Simulation summary

[r2SCAN] the CsCl-type NiAl(110) / 6.9 F atoms per nm² / CsCl-type NiAl(110) junction, listed from the bottom up, close-packed rows parallel (remark: this method missed its lab check; an idealized interface; a lower structure may exist): work of separation along the weakest cleavage plane = 2.00 J/m2
[r2SCAN + T-matrix and Boltzmann transport] germanium, Re_Ge center, defect charge -1, concentration 1e20 cm⁻³, carrier-phonon scattering not included (remark: this method missed its lab check on dopants that give free carriers): lattice thermal conductivity κL at 200 K = 54.9 W/(m K), lattice thermal conductivity κL at 400 K = 30.6 W/(m K), lattice thermal conductivity κL at 600 K = 21.3 W/(m K)
[r2SCAN] sodium chloride (space group Fm3̄m), cleavage on the (111) plane, interlayer spacing 1.62 Å at the cut, Na termination on one face and Cl on the other: normal traction Tn at rigid opening δ = 1.4 Å = 12.4 GPa, normal traction Tn at rigid opening δ = 1.47 Å = 12.3 GPa, normal traction Tn at rigid opening δ = 1.9 Å = 11.6 GPa, normal traction Tn at rigid opening δ = 2.6 Å = 8.07 GPa, normal traction Tn at rigid opening δ = 3.6 Å = 3.20 GPa
[DD-RSH-CAM] ZnTe (space group F-43m), C on Te's site (remark: a further charge may be stable): q_max (stable charge states) = 0.00 e, lowest value of q among the stable charge states = -2 e